Simulation summary

a-In–Ga–Zn–O with cation ratio In:Ga:Zn = 3:1:1, In atom (neighbours O at 2.06, 2.12, 2.12, 2.14 and 2.18 Å; nearest metal Zn at 3.02 Å), quenched, defect-free, sample ID 6 | r2SCAN ΔSCF (remark: not checked against measurements; a learned potential made the glass) | In 3d core-level shift (CLS) from the mean In binding energy in the pristine film: -0.06 eV
a-In–Ga–Zn–O with cation ratio In:Ga:Zn = 10:1:1, In atom (with a share of the trapped electrons; neighbours O at 2.09, 2.16, 2.33 and 2.50 Å; nearest metal In at 2.88 Å; 5.89 Å from the defect) at interstitial H (charge -1; as a hydroxyl; nearest metals In at 2.4 Å, In at 2.7 Å, In at 2.8 Å, Ga at 2.9 Å and In at 3.4 Å) | LAK ΔSCF on r2SCAN geometries (remark: not checked against measurements; a learned potential made the glass; the structure isn't a minimum in HSE06; it may ionize in a larger cell; metals trap two of the electrons, and in HSE06 such forms are almost never as stable as charge +1; includes a lasting rearrangement of the glass; without the cell's charged background, about 0.2 eV higher per unit of positive charge) | In 3d core-level shift (CLS) from the mean In binding energy in the pristine film: -0.53 eV
a-In-Zn-O (cation ratio In:Zn = 5:1), metal atom (of those within 4 Å) whose 1s level changes most at interstitial H (charge +1) | LAK ΔSCF on r2SCAN geometries (remark: not checked against measurements; a learned potential made the glass; without the cell's charged background, about 0.2 eV higher per unit of positive charge; some sites include a lasting rearrangement of the glass) | ΔEB(In 3d) relative to the In average in the defect-free film (mean of 21 sites where the atom is In): 0.11 eV | lower end of the range of In 3d binding-energy shifts ΔEb at 21 In sites (zero at the In mean of the film without defects): -0.37 eV | Eb(In 3d, highest of 21 In sites) − Eb(In 3d, defect-free film mean): 0.39 eV | In 3d XPS binding-energy shift from the element's average in the defect-free film (mean over the 3 sites 4-fold coordinated by O): 0.22 eV | In 3d XPS binding-energy shift from the element's average in the defect-free film (mean over the 11 sites 5-fold coordinated by O): 0.20 eV | In 3d XPS binding-energy shift from the element's average in the defect-free film (mean over the 7 sites 6-fold coordinated by O): -0.08 eV
amorphous InGaZnO4 of low density (4.75 g/cm³), metal with a share of the trapped electrons at an O vacancy (charge 0) | r2SCAN ΔSCF (remark: not checked against measurements; a learned potential made the glass; some sites aren't minima in HSE06; some sites include a lasting rearrangement of the glass) | Eb(In 3d, highest of 34 In sites) − Eb(In 3d, defect-free film mean): 0.32 eV | 1σ spread of the In 3d core-level binding-energy shift over 34 sites where that atom is In: 0.34 eV | In 3d XPS binding-energy shift from the element's average in the defect-free film (mean over the 16 sites 3-fold coordinated by O): -0.16 eV | In 3d XPS binding-energy shift from the element's average in the defect-free film (mean over the 16 sites 4-fold coordinated by O): -0.32 eV